Calculated properties

With DFT-LDA, we obtain for the (10-10) surface of Mg4Rh2Ag3 [P-3m1] (15.4 Å film) a work function of 3.91 eV. With r2SCAN meta-GGA, we obtain for a (100) slab of rubidium chromium chloride Rb2CrCl4 [I4/mmm, tetragonal] (film thickness 9.9 Å) a work function of 3.22 eV. With r2SCAN meta-GGA, we obtain for a (110) film of Ca2Sn2AsP (about 12 Å thick, with Ba for the outermost Ca) a work function of 2.87 eV. Calculations on the (110) surface of Fe2PtAu [P4/mmm] (5.7 Å film) with rMS-RPBEl yield a work function of 4.72 eV. With r2SCAN meta-GGA, we obtain for a (100) slab of intermetallic NiAgZn4 (~13 Å thick ({001} of the parent tetragonal lattice), outermost Zn replaced by Li) a work function of 2.87 eV. With r2SCAN meta-GGA, we obtain for a (11-20) slab of intermetallic Sc4Au3In [R-3m, rhombohedral] (film thickness 7.2 Å) a work function of 3.84 eV. Calculations on the (11-20) surface of Co2AgAl4 [R3m] (4.2 Å film) with WC yield a work function of 3.97 eV. With r²SCAN+rVV10, we obtain for a (110) slab of intermetallic V4MnAl [P4/mmm, tetragonal] (film thickness 8.4 Å) a work function of 4.83 eV. Calculations on the (010) surface of V3W2Mo3 [Immm] (10.9 Å film) with DFT-LDA yield a work function of 4.59 eV. With HSE06 hybrid DFT, we obtain for a (101) slab of intermetallic Ni4Zn [I4/m, tetragonal] (film thickness 8.9 Å) (remark: doubtful) a work function of 3.91 eV. Calculations on a (010) slab of intermetallic Rh3Zn2Al [Cmmm, orthorhombic] (film thickness 18.9 Å) with optB88-vdW yield a work function of 4.75 eV. Calculations on a (110) slab of intermetallic VIrCoAl [F-43m, cubic] (film thickness 8.3 Å) with DFT-LDA yield a work function of 5.05 eV. Calculations on the (110) surface of Ti3IrO [Cmcm] (5.7 Å film) with r²SCAN+rVV10 (remark: doubtful: the cells may differ in a second way, such as a distortion that only some of them made, so their differences needn't come from the stated change) yield a work function of 3.04 eV. Calculations on the (100) surface of Sc3Zn7Ga2 [C2/m] (12.7 Å film) with DFT-LDA yield a work function of 3.54 eV. Calculations on a (110) slab of intermetallic TaRh2Al [P4/mmm, tetragonal] (film thickness 10.2 Å) with BEEF-vdW yield a work function of 4.81 eV. Calculations on a (110) slab of intermetallic RuPdGa2 [P4/mmm, tetragonal] (film thickness 8.6 Å) with mBEEF yield a work function of 4.88 eV. With GGA-PBEsol, we obtain for a (001) slab of scandium tantalum carbide Sc2Ta3C4 [C2/m, monoclinic] (film thickness 20.6 Å) a work function of 2.65 eV. With HSE06 hybrid DFT, we obtain for a (100) slab of intermetallic AuCu3 [I4/mmm, tetragonal] (film thickness 5.6 Å) a work function of 4.52 eV. With GGA-PBEsol, we obtain for a (100) slab of gold thallium sulfide AuTlS2 [P4/mbm, tetragonal] (film thickness 11.1 Å) a work function of 5.02 eV. With GGA-PBEsol, we obtain for a (11-20) slab of intermetallic Co2NiAl [R3m, rhombohedral] (film thickness 6.4 Å) a work function of 4.48 eV. Calculations on a (010) slab of zirconium titanium niobium nitride ZrTiNbN3 [C2/c, monoclinic] (film thickness 14.0 Å) with HSE06 hybrid DFT yield a work function of 2.74 eV. Calculations on the (111) surface of MgGa3 [Pm-3m] (11.9 Å film) with r²SCAN+SOC (remark: doubtful) yield a work function of 3.93 eV. Calculations on a (10-10) slab of ytterbium gold antimonide YbAuSb [P63mc, hexagonal] (film thickness 12.1 Å) with GGA-PBEsol yield a work function of 4.41 eV. Calculations on a (10-11) slab of intermetallic Pd7Ag2 (approx. thickness: 11 Å, orientation: {311} (parent cubic basis), substitution: Cd for outermost Ag) with HSE06 hybrid DFT yield a work function of 4.65 eV.